DFT results

optB88-vdW predicts that rhombohedral Ir$_2$AgCu$_3$Al$_2$ (space group No. 160) (using the Ni$_2$AgCu$_3$Al$_2$ cell parameters) has an electronic density of states near the Fermi level (within about 0.2 eV) of 0.411 states/eV per atom.
HSE06+D3(BJ) gives trigonal HfSnPtSe$_6$ (space group No. 156) (using the TiSnPtSe$_6$ cell parameters) a theoretical E$_g$ (direct) of 1.671 eV.